Ca<sub>3</sub>BeN<sub>2</sub>O (P4/mmm, No. 123); MACE-MPA-0 (machine-learned potential); atomic volume 14.6 Å^3/atom
LiAgS (Cmme, No. 67); r²SCAN; m<sub>e</sub>* 0.47 mₑ
Y<sub>3</sub>Li<sub>2</sub>Ag (P4/mmm, No. 123); HSE; atomic volume 25.3 Å^3/atom
Na<sub>2</sub>ClBr (P-4m2, No. 115); GGA-PBEsol; atomic volume 32.1 Å^3/atom
Hg<sub>3</sub>Zn<sub>2</sub>Te<sub>5</sub> (I-4m2, No. 119), -2.4% [001] uniaxial strain; HSE; theoretical lowest direct band-gap energy E<sub>dir</sub> 0.714 eV; strain-induced change in total energy 1.816 meV/atom; uniaxial stress (tension positive) -0.720 GPa
GeSi<sub>3</sub> (I-42d, No. 122); HISS+SOC; theoretical energy gap 1.33 eV
Sc<sub>2</sub>HfCu (P4/mmm, No. 123); LDA; DOS near E<sub>F</sub> (about ±0.2 eV) 1.081 states/eV per atom; Fermi-surface average of v<sub>F</sub> 2.678 10⁵ m/s
MgPb<sub>2</sub>I<sub>6</sub> (C2/m, No. 12), +3% [010] uniaxial strain; r2SCAN+D3(BJ); theoretical lowest direct band-gap energy E<sub>dir</sub> 3.069 eV
GaAl<sub>3</sub>PAs<sub>3</sub> (R3m, No. 160); HSE; theoretical lowest direct band-gap energy E<sub>dir</sub> 2.136 eV
Ba<sub>3</sub>SiSe<sub>5</sub> (I4/mcm, No. 140); r²SCAN; atomic volume 30.5 Å^3/atom
GaAl5P6 (P-4m2), at 3 GPa; r2SCAN-L; atomic volume 19.7 Å^3/atom
BaPbC<sub>4</sub>N<sub>4</sub>S<sub>4</sub> (C2, No. 5); PET-OMAD-S (machine-learned potential); atomic volume 19.9 Å^3/atom